First-principles data

ωB97M-V/SMD//B3LYP-D4 gives the first transition state in the aqueous cleavage of the Si-O bond of SiF3-OSO2OH (a cluster model of SiO2 in sulfuric acid) by acid hydrolysis with H3O⁺ (3 further explicit waters, etchant at 1 mol/L, associative path; at this point: Si-O forms) a Si-O Wiberg bond order (bond to the leaving group) of 0.69, an intrinsic atomic orbital charge on the central Si of 2.08 e, an intrinsic atomic orbital charge on the leaving O of -0.95 e and a Si-O Wiberg bond order (forming bond) of 0.23. ωB97M-V/SMD//B3LYP-D4 gives the third intermediate in the aqueous cleavage of the Si-O bond of SiF2-O in the ring SiF2O(SiH2O)3 (a cluster model of SiO2) by F⁻ (3 further explicit waters, etchant at 1 mol/L, associative path; at this point: adduct) a Si-O Wiberg bond order (bond to the leaving group) of 0.32, an intrinsic atomic orbital charge on the central Si of 1.94 e and an intrinsic atomic orbital charge on the leaving O of -0.84 e. ωB97M-V/SMD//B3LYP-D4 gives the third intermediate in the aqueous cleavage of the Si-O bond of Si(CH3)(OH)2-OH (a cluster model of a low-k organosilicate) by HF2⁻ (3 further explicit waters, etchant at 1 mol/L, associative path; at this point: adduct) a Si-O Wiberg bond order (bond to the leaving group) of 0.31, an intrinsic atomic orbital charge on the central Si of 1.83 e, an intrinsic atomic orbital charge on the leaving O of -0.74 e and a Si-F Wiberg bond order (new bond) of 0.50. ωB97M-V/SMD//B3LYP-D4 predicts that the intermediate in the aqueous cleavage of the Si-O bond of Si(OH)3-OH by HO2⁻ (keeping its O-O bond) (3 further explicit waters, etchant at 1 mol/L, associative path; at this point: adduct) has a Si-O Wiberg bond order (bond to the leaving group) of 0.68, an intrinsic atomic orbital charge on the central Si of 1.86 e and an intrinsic atomic orbital charge on the leaving O of -0.93 e. ωB97M-V/SMD//B3LYP-D4 predicts that the intermediate in the aqueous cleavage of the Si-O bond of Si(OH)2F-OSiH3 (a cluster model of SiO2) by water (helped by NH3) (3 further explicit waters, etchant at 1 mol/L, associative path; at this point: adduct) has a Si-O Wiberg bond order (bond to the leaving group) of 0.56, an intrinsic atomic orbital charge on the central Si of 1.90 e and an intrinsic atomic orbital charge on the leaving O of -1.05 e. ωB97M-V/SMD//B3LYP-D4 gives the second transition state in the aqueous cleavage of the Si-O bond of Si(OH)3-OAs(OH)2 (a cluster model of arsenic-doped oxide) by water (helped by H3PO4) (3 further explicit waters, etchant at 1 mol/L, associative path; at this point: H transfer) a Si-O Wiberg bond order (bond to the leaving group) of 0.52, an intrinsic atomic orbital charge on the central Si of 1.87 e and an intrinsic atomic orbital charge on the leaving O of -0.85 e. ωB97M-V/SMD//B3LYP-D4 gives the first transition state in the aqueous cleavage of the Si-O bond of Si(OH)2-O in the ring Si(OH)2O(Si(OH)2O)3 (a cluster model of SiO2) by F⁻ (3 further explicit waters, etchant at 1 mol/L, associative path; at this point: Si-F forms) a Si-O Wiberg bond order (bond to the leaving group) of 0.69, an intrinsic atomic orbital charge on the central Si of 1.92 e, an intrinsic atomic orbital charge on the leaving O of -1.02 e and a Si-F Wiberg bond order (forming bond) of 0.24. ωB97M-V/SMD//B3LYP-D4 gives the third transition state in the aqueous cleavage of the Si-O bond of Si(OSiH3)2F-OSiH3 (a cluster model of SiO2) by water (helped by H2PO4⁻) (3 further explicit waters, etchant at 1 mol/L, associative path; at this point: H transfer) a Si-O Wiberg bond order (bond to the leaving group) of 0.40, an intrinsic atomic orbital charge on the central Si of 1.91 e and an intrinsic atomic orbital charge on the leaving O of -0.89 e. ωB97M-V/SMD//B3LYP-D4 gives the second intermediate in the aqueous cleavage of the Si-O bond of Si(NH2)2(OH)-OSiH3 (a cluster model of silicon oxynitride) by HF2⁻ (3 further explicit waters, etchant at 1 mol/L, associative path; at this point: adduct) a Si-O Wiberg bond order (bond to the leaving group) of 0.56, an intrinsic atomic orbital charge on the central Si of 1.82 e, an intrinsic atomic orbital charge on the leaving O of -1.04 e and a Si-F Wiberg bond order (new bond) of 0.49. ωB97M-V/SMD//B3LYP-D4 predicts that the second intermediate in the aqueous cleavage of the Si-O bond of Si(OSiH3)2F-OSiH3 (a cluster model of SiO2) by F⁻ with NH4⁺ (3 further explicit waters, etchant at 1 mol/L, its parts already together, associative path; at this point: adduct) has a Si-O Wiberg bond order (bond to the leaving group) of 0.56, an intrinsic atomic orbital charge on the central Si of 1.88 e and an intrinsic atomic orbital charge on the leaving O of -1.01 e. ωB97M-V/SMD//B3LYP-D4 predicts that the first transition state in the aqueous cleavage of the Si-O bond of Si(CH(CH3)2)(OH)2-OSiH3 (a cluster model of a low-k film or a silane's monolayer) by water (3 further explicit waters, in pure water, associative path; at this point: Si-O forms and 2 H transfers) has a Si-O Wiberg bond order (bond to the leaving group) of 0.55, an intrinsic atomic orbital charge on the central Si of 1.74 e, an intrinsic atomic orbital charge on the leaving O of -1.04 e and a Si-O Wiberg bond order (forming bond) of 0.48. ωB97M-V/SMD//B3LYP-D4 predicts that the second transition state in the aqueous cleavage of the Si-O bond of Si(OH)3-OTi(OH)3 (a cluster model of a silicate of Ti) by water (3 further explicit waters, in pure water, associative path; at this point: Si-O breaks) has a Si-O Wiberg bond order (bond to the leaving group) of 0.25, an intrinsic atomic orbital charge on the central Si of 1.89 e and an intrinsic atomic orbital charge on the leaving O of -0.71 e. ωB97M-V/SMD//B3LYP-D4 gives the Si-O scission intermediate (SiO2 model cluster: Si(OSiH3)(OH)F-OSiH3, etchant: F⁻, solvent: water) (3 further explicit waters, etchant at 1 mol/L, associative path; at this point: adduct) a Si-O Wiberg bond order (bond to the leaving group) of 0.65, an intrinsic atomic orbital charge on the central Si of 1.94 e and an intrinsic atomic orbital charge on the leaving O of -1.00 e. ωB97M-V/SMD//B3LYP-D4 gives the first transition state in the aqueous cleavage of the Si-O bond of Si(CH3)2F-OSiH3 (a cluster model of a low-k organosilicate) by acid hydrolysis with H3O⁺ (3 further explicit waters, etchant at 1 mol/L, associative path; at this point: Si-O forms and 2 H transfers) a Si-O Wiberg bond order (bond to the leaving group) of 0.44, an intrinsic atomic orbital charge on the central Si of 1.70 e, an intrinsic atomic orbital charge on the leaving O of -0.88 e and a Si-O Wiberg bond order (forming bond) of 0.32. ωB97M-V/SMD//B3LYP-D4 gives the first intermediate in the aqueous cleavage of the Si-O bond of Si(OSiH3)F2-OSiH3 (a cluster model of SiO2) by HF (1 further explicit water, etchant at 1 mol/L, associative path; at this point: adduct) a Si-O Wiberg bond order (bond to the leaving group) of 0.60, an intrinsic atomic orbital charge on the central Si of 2.00 e and an intrinsic atomic orbital charge on the leaving O of -0.95 e. ωB97M-V/SMD//B3LYP-D4 gives the third transition state in the aqueous cleavage of the Si-O bond of Si(OPO(OH)2)(OSiH3)2-OSiH3 (a cluster model of SiO2) by water (3 further explicit waters, in pure water, associative path; at this point: H transfer) a Si-O Wiberg bond order (bond to the leaving group) of 0.45, an intrinsic atomic orbital charge on the central Si of 1.87 e and an intrinsic atomic orbital charge on the leaving O of -0.90 e. ωB97M-V/SMD//B3LYP-D4 predicts that the third transition state in the aqueous cleavage of the Si-O bond of SiF-O at a corner of the cube Si8O12, whose other corners bear H (a cluster model of SiO2) by water (3 further explicit waters, in pure water, associative path; at this point: Si-O breaks and H transfer) has a Si-O Wiberg bond order (bond to the leaving group) of 0.38, an intrinsic atomic orbital charge on the central Si of 1.93 e and an intrinsic atomic orbital charge on the leaving O of -0.90 e. ωB97M-V/SMD//B3LYP-D4 predicts that the first transition state in the aqueous cleavage of the Si-O bond of Si(OH)-O at a corner of the prism Si6O9, on the edge between its two triangles, whose other corners bear H (a cluster model of SiO2) by HF (3 further explicit waters, etchant at 1 mol/L, associative path; at this point: Si-F forms) has a Si-O Wiberg bond order (bond to the leaving group) of 0.68, an intrinsic atomic orbital charge on the central Si of 1.92 e, an intrinsic atomic orbital charge on the leaving O of -1.00 e and a Si-F Wiberg bond order (forming bond) of 0.19. ωB97M-V/SMD//B3LYP-D4 gives the second transition state in the aqueous cleavage of the Si-O bond of Si(OH)2F-OSiH3 (a cluster model of SiO2) by water (helped by NH4⁺) (3 further explicit waters, etchant at 1 mol/L, associative path; at this point: H transfer) a Si-O Wiberg bond order (bond to the leaving group) of 0.67, an intrinsic atomic orbital charge on the central Si of 1.91 e and an intrinsic atomic orbital charge on the leaving O of -1.03 e. ωB97M-V/SMD//B3LYP-D4 predicts that TS1 (aqueous Si–O cleavage by H2PO4⁻, Si(OH)3-OSi(OH)3 cluster model of SiO2) (3 further explicit waters, etchant at 1 mol/L, associative path; at this point: Si-O forms) has a Si-O Wiberg bond order (bond to the leaving group) of 0.69, an intrinsic atomic orbital charge on the central Si of 1.91 e, an intrinsic atomic orbital charge on the leaving O of -1.02 e and a Si-O Wiberg bond order (forming bond) of 0.25. ωB97M-V/SMD//B3LYP-D4 predicts that the second transition state in the aqueous cleavage of the Si-O bond of Si(OSiH3)2(OH)-OSiH3 (a cluster model of SiO2) by two HF (3 further explicit waters, etchant at 1 mol/L, its parts already together, associative path; at this point: H transfer) has a Si-O Wiberg bond order (bond to the leaving group) of 0.43, an intrinsic atomic orbital charge on the central Si of 1.91 e and an intrinsic atomic orbital charge on the leaving O of -0.90 e. ωB97M-V/SMD//B3LYP-D4 gives TS1 (aqueous Si–O cleavage by OH⁻, Si(OH)2F-OSi(OH)3 cluster model of SiO2) (2 further explicit waters, etchant at 1 mol/L, associative path; at this point: Si-O forms and H transfer) a Si-O Wiberg bond order (bond to the leaving group) of 0.69, an intrinsic atomic orbital charge on the central Si of 1.93 e, an intrinsic atomic orbital charge on the leaving O of -1.04 e and a Si-O Wiberg bond order (forming bond) of 0.36. ωB97M-V/SMD//B3LYP-D4 gives the transition state in the aqueous cleavage of the Si-O bond of Si(CH3)3-OSi(OH)3 (a cluster model of a silylated oxide or low-k film) by H2PO4⁻ (3 further explicit waters, etchant at 1 mol/L, direct path with no adduct; at this point: Si-O forms and Si-O breaks) a Si-O Wiberg bond order (bond to the leaving group) of 0.14, an intrinsic atomic orbital charge on the central Si of 1.52 e, an intrinsic atomic orbital charge on the leaving O of -1.08 e and a Si-O Wiberg bond order (forming bond) of 0.53. ωB97M-V/SMD//B3LYP-D4 gives the first intermediate in the aqueous cleavage of the Si-O bond of SiF3-OSi(OH)3 (a cluster model of SiO2) by HF2⁻ (3 further explicit waters, etchant at 1 mol/L, associative path; at this point: adduct) a Si-O Wiberg bond order (bond to the leaving group) of 0.69, an intrinsic atomic orbital charge on the central Si of 2.06 e and an intrinsic atomic orbital charge on the leaving O of -1.03 e.